Simulation summary

Compound; Method; Remark; Result
S diffusion in the Σ9 symmetric tilt grain boundary of fcc Rh with (221) boundary plane and [11̄0] tilt axis; DFT (PBEsol); "the same calculation in r2SCAN missed its lab check; may depend on the cell's width"; S interstitial(cy) migration barrier along [114̄] 3.25 eV
diffusive transport of sulfur along the Σ3[11̄0](112) symmetric tilt GB in molybdenum (bcc); r2SCAN meta-GGA; this method missed its lab check; "S interstitial(cy) migration barrier along [11̄0] 1.37 eV; S interstitial(cy) migration barrier along [111̄] 1.45 eV"